Calculated properties

Within PET-MAD-S 1.6 (machine-learned potential), the (11$\bar{2}$0) surface of HfNbWC$_3$ (space group P3m1) (thickness t = 6.3 Å) is found to have a surface energy σ of 3.18 J/m2.
TiAs (space group P2$_1$3) was studied in r2SCAN, where its electronic DOS in a window of about ±0.4 eV centered on the Fermi energy equals 0.474 states/eV per atom.
Within HSE06, the (110) surface of W$_5$Mo (space group C2/m) (thickness t = 12.0 Å) is found to have an electronic DOS in a window of about ±0.2 eV centered on the Fermi energy of 0.520 states/eV per atom.
Within PET-MAD-S 1.6 (machine-learned potential), Y$_4$Ir$_2$Pd (space group R$\bar{3}$m) is found to have a G$_{VRH}$ of 28.97 GPa, a VRH-averaged elastic modulus E of 77.75 GPa, an elastic tensor component C$_{11}$ of 118.0 GPa, an elastic tensor component C$_{12}$ of 62.31 GPa, an elastic tensor component C$_{13}$ of 68.20 GPa and an elastic tensor component C$_{33}$ of 103.9 GPa.
Within r2SCAN, Y on the La site (Y_La) in Al1 La3 Mn1 S7 (space group P6₃) (1 of 6 replaced) (remark: not the ground state) is found to have a ΔE$_{sub}$ of 0.52 eV.
BiGaTeO$_6$ (space group P312) was studied in LDA, where its directional harmonic mean hole mass ⟨1/m$_h$*⟩⁻¹ equals 0.604 m0.
The (010) surface of Y3Cu4Zn2 (space group C2/m) (8.5 Å film) was studied in vdW-DF3-opt2 (remark: doubtful: it includes the strain energy of another functional's geometry), where its surface energy σ equals 1.45 J/m2.
A sheet of Sb2Te3 (space group P-3m1) (1 layer) was studied in r²SCAN+D4, where its CBM depth below vacuum equals 4.16 eV.
Within LDA, Li2ZrO3 (space group Cmmm) (remark: doubtful: it includes the strain energy of another functional's geometry) is found to have an enthalpy of formation of -3.05 eV per atom. As measured, Li2ZrO3 (C2/c) has a formation enthalpy of -1762.3 kJ/mol (298 K).
The (100) surface of GaAlN$_2$ (space group Pna2$_1$) (thickness t = 8.2 Å) was studied in PBEsol, where its E$_{vac}$ − E$_{VBM}$ equals 5.72 eV.
Within HLE17, SrAg$_2$Te$_2$ (space group I4/mmm) is found to have an electron band mass of 0.15 m0.
Within PBEsol, the (11-20) surface of BaRh2In (space group R-3m) (9.2 Å film) is found to have an electron work function of 3.48 eV.